Simulation summary

Formula & Case & Functional & Remark & Result \\
\hline
an adlayer of atomic Br on Si-terminated NbSi2(10-12) & 1.53 nm² cell & RPBE//rev-vdW-DF2 & not checked against measurements; the surface itself rearranges; at best metastable in rev-vdW-DF2; may be far too high, as forms that rebuild the surface were set aside & adsorbate formation energy averaged over the layer, 11.1 nm⁻², with the chemical potential set by Br$_{2}$(g) -0.68 eV; adsorbate formation energy averaged over the layer, 11.7 nm⁻², with the chemical potential set by Br$_{2}$(g) -0.53 eV \\
adlayer of TiCp on Al-terminated Al3Ti(110) & simulation cell of 1.87 nm² in the surface plane & rev-vdW-DF2 & not checked against measurements; the program warned about an electronic state & average formation energy per adsorbate at a coverage of 1.6 nm⁻², relative to bulk Ti and gas-phase CH$_{4}$ and H$_{2}$ 3.90 eV; average formation energy per adsorbate at a coverage of 3.7 nm⁻², relative to bulk Ti and gas-phase CH$_{4}$ and H$_{2}$ 4.14 eV; average formation energy per adsorbate at a coverage of 4.3 nm⁻², relative to bulk Ti and gas-phase CH$_{4}$ and H$_{2}$ 4.34 eV \\
hexagonal MoSi$_{2}$(10$\bar{1}$1) slab with a layer of Cl adatoms on its Si-terminated surface & simulation cell of 1.07 nm² in the surface plane & RPBE//rev-vdW-DF2 & not checked against measurements; the surface itself rearranges; at best metastable in rev-vdW-DF2; may be far too high, as forms that rebuild the surface were set aside & adsorbate formation energy averaged over the layer, 13.1 nm⁻², with the chemical potential set by Cl$_{2}$(g) -0.94 eV \\
CH$_{3}$O adlayer/C49-TiSi$_{2}$(021) (Si-terminated, a < c < b) & simulation cell of 1.36 nm² in the surface plane & RPBE//rev-vdW-DF2 & not checked against measurements; the surface itself rearranges; at best metastable in rev-vdW-DF2; may be far too high, as forms that rebuild the surface were set aside & adsorbate formation energy, averaged over all adsorbates at 11.1/nm², with respect to CH$_{4}$(g), H$_{2}$O(g) and H$_{2}$(g) 1.27 eV; adsorbate formation energy, averaged over all adsorbates at 13.3/nm², with respect to CH$_{4}$(g), H$_{2}$O(g) and H$_{2}$(g) 1.81 eV \\
adlayer of EtCp on Co/Si-terminated CoSi(100) & simulation cell of 1.56 nm² in the surface plane & rev-vdW-DF2 & not checked against measurements; at best metastable in rev-vdW-DF2 & average formation energy per adsorbed species at 5.1 per square nanometre, relative to CH$_{4}$ and H$_{2}$ in the gas phase 7.03 eV \\
N/Ir(211) adlayer system with atomic N & simulation cell of 1.09 nm² in the surface plane & RPBE//rev-vdW-DF2 & - & adsorbate formation energy averaged over the layer, 0.9 nm⁻², with the chemical potential set by N$_{2}$(g) -0.33 eV; adsorbate formation energy averaged over the layer, 3.7 nm⁻², with the chemical potential set by N$_{2}$(g) -0.07 eV; adsorbate formation energy averaged over the layer, 5.5 nm⁻², with the chemical potential set by N$_{2}$(g) 0.13 eV; adsorbate formation energy averaged over the layer, 7.3 nm⁻², with the chemical potential set by N$_{2}$(g) 0.33 eV; adsorbate formation energy averaged over the layer, 9.1 nm⁻², with the chemical potential set by N$_{2}$(g) 0.49 eV \\
H/Rh(211) adlayer system with atomic H & simulation cell of 1.07 nm² in the surface plane & RPBE//rev-vdW-DF2 & - & adsorbate formation energy averaged over the layer, 20.6 nm⁻², with the chemical potential set by H$_{2}$(g) -0.25 eV; adsorbate formation energy averaged over the layer, 22.5 nm⁻², with the chemical potential set by H$_{2}$(g) -0.21 eV; adsorbate formation energy averaged over the layer, 23.4 nm⁻², with the chemical potential set by H$_{2}$(g) -0.20 eV \\
an adlayer of CN on Al-terminated RuAl(100) & 1.07 nm² cell & RPBE//rev-vdW-DF2 & not checked against measurements & adsorbate formation energy, averaged over all adsorbates at 0.9/nm², with respect to CH$_{4}$(g), NH$_{3}$(g) and H$_{2}$(g) 2.35 eV; adsorbate formation energy, averaged over all adsorbates at 3.7/nm², with respect to CH$_{4}$(g), NH$_{3}$(g) and H$_{2}$(g) 2.45 eV; adsorbate formation energy, averaged over all adsorbates at 5.6/nm², with respect to CH$_{4}$(g), NH$_{3}$(g) and H$_{2}$(g) 2.59 eV; adsorbate formation energy, averaged over all adsorbates at 7.4/nm², with respect to CH$_{4}$(g), NH$_{3}$(g) and H$_{2}$(g) 2.79 eV \\
CN-covered Si-terminated Mo$_{3}$Si(110) & simulation cell of 1.35 nm² in the surface plane & optB88-vdW//rev-vdW-DF2 & not checked against measurements; lies above a mixture of thinner and denser layers in rev-vdW-DF2 & adsorbate formation energy, averaged over all adsorbates at 3.0/nm², with respect to CH$_{4}$(g), NH$_{3}$(g) and H$_{2}$(g) 2.44 eV \\
adlayer of CoCp on Si-terminated CoSi2(111) & simulation cell of 1.49 nm² in the surface plane & RPBE//rev-vdW-DF2 & not checked against measurements & average formation energy per adsorbate at a coverage of 0.7 nm⁻², relative to bulk Co and gas-phase CH$_{4}$ and H$_{2}$ 5.30 eV; average formation energy per adsorbate at a coverage of 1.3 nm⁻², relative to bulk Co and gas-phase CH$_{4}$ and H$_{2}$ 5.40 eV; average formation energy per adsorbate at a coverage of 2.0 nm⁻², relative to bulk Co and gas-phase CH$_{4}$ and H$_{2}$ 5.51 eV; average formation energy per adsorbate at a coverage of 2.7 nm⁻², relative to bulk Co and gas-phase CH$_{4}$ and H$_{2}$ 5.66 eV; average formation energy per adsorbate at a coverage of 3.4 nm⁻², relative to bulk Co and gas-phase CH$_{4}$ and H$_{2}$ 6.37 eV; average formation energy per adsorbate at a coverage of 4.0 nm⁻², relative to bulk Co and gas-phase CH$_{4}$ and H$_{2}$ 6.81 eV \\
NH/TiN(100), N/Ti-terminated surface & simulation cell of 1.07 nm² in the surface plane & r2SCAN+rVV10//rev-vdW-DF2 & not checked against measurements; the surface itself rearranges & average formation energy per adsorbed species at 8.4 per square nanometre, relative to NH$_{3}$ and H$_{2}$ in the gas phase 0.85 eV; average formation energy per adsorbed species at 9.3 per square nanometre, relative to NH$_{3}$ and H$_{2}$ in the gas phase 0.89 eV \\
BH* on Co(0001) & simulation cell of 0.85 nm² in the surface plane & RPBE//rev-vdW-DF2 & not checked against measurements; lies above a mixture of thinner and denser layers in rev-vdW-DF2 & average formation energy per adsorbed species at 9.4 per square nanometre, relative to BH$_{3}$ and H$_{2}$ in the gas phase -1.07 eV; average formation energy per adsorbed species at 16.5 per square nanometre, relative to BH$_{3}$ and H$_{2}$ in the gas phase -0.98 eV \\
an adlayer of C2H5 on W(110) & 1.14 nm² cell & rev-vdW-DF2 & - & average formation energy per adsorbed species at 0.9 per square nanometre, relative to CH$_{4}$ and H$_{2}$ in the gas phase 0.39 eV; average formation energy per adsorbed species at 2.6 per square nanometre, relative to CH$_{4}$ and H$_{2}$ in the gas phase 0.44 eV; average formation energy per adsorbed species at 3.5 per square nanometre, relative to CH$_{4}$ and H$_{2}$ in the gas phase 0.49 eV; average formation energy per adsorbed species at 5.3 per square nanometre, relative to CH$_{4}$ and H$_{2}$ in the gas phase 0.58 eV; average formation energy per adsorbed species at 6.1 per square nanometre, relative to CH$_{4}$ and H$_{2}$ in the gas phase 0.77 eV; average formation energy per adsorbed species at 7.9 per square nanometre, relative to CH$_{4}$ and H$_{2}$ in the gas phase 1.08 eV \\
Ni-terminated (100) surface of δ-phase Ni$_{2}$Si with adsorbed I atoms (lattice axes b < a < c) & simulation cell of 1.05 nm² in the surface plane & RPBE//rev-vdW-DF2 & not checked against measurements; at best metastable in rev-vdW-DF2; a forced packing, past saturation & adsorbate formation energy averaged over the layer, 8.6 nm⁻², with the chemical potential set by I2(g) -0.40 eV \\
adlayer of iPr-amd on Ni(111) & 1.32 nm² cell, iPr-amd: N,N'-diisopropylacetamidinate & optB88-vdW//rev-vdW-DF2 & not checked against measurements; the surface itself rearranges; at best metastable in rev-vdW-DF2; a forced packing, past saturation & adsorbate formation energy, averaged over all adsorbates at 3.0/nm², with respect to CH$_{4}$(g), NH$_{3}$(g) and H$_{2}$(g) 7.28 eV \\
an adlayer of atomic O on Si-terminated TiSi(210) (axes b < c < a) & 0.97 nm² cell & RPBE//rev-vdW-DF2 & not checked against measurements; the surface itself rearranges; may be far too high, as forms that rebuild the surface were set aside; the thin slab's top layer has slid & adsorbate formation energy averaged over the layer, 21.5 nm⁻², with the chemical potential set by O$_{2}$(g) -3.10 eV \\
SiCl* on Mo(110) & simulation cell of 1.12 nm² in the surface plane & rev-vdW-DF2 & - & adsorbate formation energy, averaged over all adsorbates at 3.6/nm², with respect to SiH$_{4}$(g), HCl(g) and H$_{2}$(g) -2.53 eV; adsorbate formation energy, averaged over all adsorbates at 5.3/nm², with respect to SiH$_{4}$(g), HCl(g) and H$_{2}$(g) -2.50 eV; adsorbate formation energy, averaged over all adsorbates at 7.1/nm², with respect to SiH$_{4}$(g), HCl(g) and H$_{2}$(g) -2.48 eV; adsorbate formation energy, averaged over all adsorbates at 8.9/nm², with respect to SiH$_{4}$(g), HCl(g) and H$_{2}$(g) -2.27 eV; adsorbate formation energy, averaged over all adsorbates at 10.7/nm², with respect to SiH$_{4}$(g), HCl(g) and H$_{2}$(g) -2.13 eV \\
adlayer of dmap on Al-terminated θ-CuAl2(001) & 1.83 nm² cell, dmap: 1-dimethylamino-2-propoxide & RPBE//rev-vdW-DF2 & not checked against measurements; the surface itself rearranges; at best metastable in rev-vdW-DF2; may be far too high, as forms that rebuild the surface were set aside & average formation energy per adsorbate at a coverage of 5.5 nm⁻², relative to gas-phase CH$_{4}$, H$_{2}$O, NH$_{3}$ and H$_{2}$ 7.28 eV \\
SiF-covered Si-terminated NiSi$_{2}$(111) & simulation cell of 1.15 nm² in the surface plane & r2SCAN+rVV10//rev-vdW-DF2 & not checked against measurements; lies above a mixture of thinner and denser layers in rev-vdW-DF2 & adsorbate formation energy, averaged over all adsorbates at 2.6/nm², with respect to HF(g), SiH$_{4}$(g) and H$_{2}$(g) -1.42 eV \\
an adlayer of OH on Si-terminated TaSi2(10-12) & 1.53 nm² cell & r2SCAN+rVV10//rev-vdW-DF2 & not checked against measurements; the surface itself rearranges & average formation energy per adsorbed species at 3.9 per square nanometre, relative to H$_{2}$O and H$_{2}$ in the gas phase -1.24 eV; average formation energy per adsorbed species at 5.9 per square nanometre, relative to H$_{2}$O and H$_{2}$ in the gas phase -1.24 eV; average formation energy per adsorbed species at 7.9 per square nanometre, relative to H$_{2}$O and H$_{2}$ in the gas phase -1.19 eV; average formation energy per adsorbed species at 9.8 per square nanometre, relative to H$_{2}$O and H$_{2}$ in the gas phase -1.15 eV; average formation energy per adsorbed species at 11.8 per square nanometre, relative to H$_{2}$O and H$_{2}$ in the gas phase -1.14 eV \\
NH$_{2}$(ads) layer on NiSi(010) (Ni/Si-term., b < a < c) & simulation cell of 1.16 nm² in the surface plane & r2SCAN+rVV10//rev-vdW-DF2 & not checked against measurements; the surface itself rearranges; at best metastable in rev-vdW-DF2; the program warned about an electronic state; may be far too high, as forms that rebuild the surface were set aside & average formation energy per adsorbed species at 13.9 per square nanometre, relative to NH$_{3}$ and H$_{2}$ in the gas phase -0.21 eV \\
adlayer of TaCp on Al-terminated Al3Ta(110) & simulation cell of 1.86 nm² in the surface plane & r2SCAN+rVV10//rev-vdW-DF2 & not checked against measurements; lies above a mixture of thinner and denser layers in rev-vdW-DF2; may be too high, as it was run without spin & average formation energy per adsorbate at a coverage of 1.6 nm⁻², relative to bulk Ta and gas-phase CH$_{4}$ and H$_{2}$ 5.37 eV; average formation energy per adsorbate at a coverage of 2.2 nm⁻², relative to bulk Ta and gas-phase CH$_{4}$ and H$_{2}$ 5.43 eV \\
an adlayer of CN on Si/Ti-terminated Ti5Si3(0001) & 1.44 nm² cell & optB88-vdW//rev-vdW-DF2 & not checked against measurements; the program warned about an electronic state & adsorbate formation energy, averaged over all adsorbates at 0.7/nm², with respect to CH$_{4}$(g), NH$_{3}$(g) and H$_{2}$(g) 0.22 eV \\
N(CH$_{3}$)$_{2}$/Al$_{3}$Sc(111), Al/Sc-terminated surface & simulation cell of 1.16 nm² in the surface plane & RPBE//rev-vdW-DF2 & not checked against measurements & adsorbate formation energy, averaged over all adsorbates at 0.9/nm², with respect to CH$_{4}$(g), NH$_{3}$(g) and H$_{2}$(g) 2.19 eV; adsorbate formation energy, averaged over all adsorbates at 1.7/nm², with respect to CH$_{4}$(g), NH$_{3}$(g) and H$_{2}$(g) 2.19 eV; adsorbate formation energy, averaged over all adsorbates at 2.6/nm², with respect to CH$_{4}$(g), NH$_{3}$(g) and H$_{2}$(g) 2.24 eV; adsorbate formation energy, averaged over all adsorbates at 3.4/nm², with respect to CH$_{4}$(g), NH$_{3}$(g) and H$_{2}$(g) 2.26 eV; adsorbate formation energy, averaged over all adsorbates at 4.3/nm², with respect to CH$_{4}$(g), NH$_{3}$(g) and H$_{2}$(g) 2.51 eV; adsorbate formation energy, averaged over all adsorbates at 5.2/nm², with respect to CH$_{4}$(g), NH$_{3}$(g) and H$_{2}$(g) 2.63 eV \\
NH/CoAl(110), Al/Co-terminated surface & simulation cell of 0.91 nm² in the surface plane & rev-vdW-DF2 & not checked against measurements; the surface itself rearranges & average formation energy per adsorbed species at 13.2 per square nanometre, relative to NH$_{3}$ and H$_{2}$ in the gas phase -0.06 eV \\
N/RhSi(011) with Si termination (MnP-type, b < a < c setting) & simulation cell of 1.58 nm² in the surface plane & optB88-vdW//rev-vdW-DF2 & not checked against measurements; the surface itself rearranges; at best metastable in rev-vdW-DF2; lies above a mixture of thinner and denser layers in rev-vdW-DF2; the program warned about an electronic state & adsorbate formation energy averaged over the layer, 13.3 nm⁻², with the chemical potential set by N$_{2}$(g) 0.64 eV \\
adlayer of SiCl on Si-terminated PtSi(011) (axes b < a < c) & simulation cell of 1.58 nm² in the surface plane & optB88-vdW//rev-vdW-DF2 & not checked against measurements & adsorbate formation energy, averaged over all adsorbates at 0.6/nm², with respect to SiH$_{4}$(g), HCl(g) and H$_{2}$(g) -1.20 eV; adsorbate formation energy, averaged over all adsorbates at 2.5/nm², with respect to SiH$_{4}$(g), HCl(g) and H$_{2}$(g) -1.34 eV; adsorbate formation energy, averaged over all adsorbates at 3.8/nm², with respect to SiH$_{4}$(g), HCl(g) and H$_{2}$(g) -1.30 eV; adsorbate formation energy, averaged over all adsorbates at 6.3/nm², with respect to SiH$_{4}$(g), HCl(g) and H$_{2}$(g) -1.30 eV; adsorbate formation energy, averaged over all adsorbates at 8.2/nm², with respect to SiH$_{4}$(g), HCl(g) and H$_{2}$(g) -1.23 eV; adsorbate formation energy, averaged over all adsorbates at 8.9/nm², with respect to SiH$_{4}$(g), HCl(g) and H$_{2}$(g) -1.15 eV \\
atomic H adlayer on Al-terminated NiAl(100) & simulation cell of 1.0 nm² in the surface plane & RPBE//rev-vdW-DF2 & not checked against measurements & adsorbate formation energy averaged over the layer, 1.0 nm⁻², with the chemical potential set by H$_{2}$(g) -0.42 eV; adsorbate formation energy averaged over the layer, 4.0 nm⁻², with the chemical potential set by H$_{2}$(g) -0.36 eV; adsorbate formation energy averaged over the layer, 6.0 nm⁻², with the chemical potential set by H$_{2}$(g) -0.32 eV; adsorbate formation energy averaged over the layer, 8.0 nm⁻², with the chemical potential set by H$_{2}$(g) -0.27 eV; adsorbate formation energy averaged over the layer, 10.0 nm⁻², with the chemical potential set by H$_{2}$(g) -0.23 eV; adsorbate formation energy averaged over the layer, 12.1 nm⁻², with the chemical potential set by H$_{2}$(g) -0.16 eV \\
CH$_{3}$O* on Ru(10$\bar{1}$1) & simulation cell of 0.93 nm² in the surface plane & r2SCAN+rVV10//rev-vdW-DF2 & - & adsorbate formation energy, averaged over all adsorbates at 9.7/nm², with respect to CH$_{4}$(g), H$_{2}$O(g) and H$_{2}$(g) 0.56 eV; adsorbate formation energy, averaged over all adsorbates at 10.8/nm², with respect to CH$_{4}$(g), H$_{2}$O(g) and H$_{2}$(g) 0.81 eV \\
layer of atomically adsorbed N on the (010) facet of ScSi terminated by scandium and silicon (indexed with c < a < b) & simulation cell of 1.16 nm² in the surface plane & optB88-vdW//rev-vdW-DF2 & not checked against measurements; the surface itself rearranges; the thin slab's top layer has slid & adsorbate formation energy averaged over the layer, 13.8 nm⁻², with the chemical potential set by N$_{2}$(g) -1.53 eV \\
adlayer of ZrCp on Si-terminated ZrSi2(021) (axes c < a < b) & simulation cell of 1.53 nm² in the surface plane & rev-vdW-DF2 & not checked against measurements & average formation energy per adsorbate at a coverage of 5.2 nm⁻², relative to bulk Zr and gas-phase CH$_{4}$ and H$_{2}$ 4.12 eV \\
an adlayer of acac on Cu(111) & 1.41 nm² cell, acac: acetylacetonate & rev-vdW-DF2 & not checked against measurements & adsorbate formation energy, averaged over all adsorbates at 0.7/nm², with respect to CH$_{4}$(g), H$_{2}$O(g) and H$_{2}$(g) 4.97 eV; adsorbate formation energy, averaged over all adsorbates at 1.4/nm², with respect to CH$_{4}$(g), H$_{2}$O(g) and H$_{2}$(g) 4.92 eV; adsorbate formation energy, averaged over all adsorbates at 2.1/nm², with respect to CH$_{4}$(g), H$_{2}$O(g) and H$_{2}$(g) 4.95 eV; adsorbate formation energy, averaged over all adsorbates at 2.8/nm², with respect to CH$_{4}$(g), H$_{2}$O(g) and H$_{2}$(g) 4.96 eV; adsorbate formation energy, averaged over all adsorbates at 3.5/nm², with respect to CH$_{4}$(g), H$_{2}$O(g) and H$_{2}$(g) 5.07 eV; adsorbate formation energy, averaged over all adsorbates at 4.3/nm², with respect to CH$_{4}$(g), H$_{2}$O(g) and H$_{2}$(g) 5.25 eV \\